Computed values

r²SCAN gives HfRuIrZn in F-43m a Zn 3d PDOS per atom integrated over occupied states of 9.9 and an occupied Zn 3d band center relative to the Fermi level of -6.73 eV.

r2SCAN+rVV10 gives monoclinic dibismuth tritelluride (Bi$_2$Te$_3$) in #12 a DOS-weighted average of E − E$_{VBM}$ over occupied Te 5p states of -2.00 eV.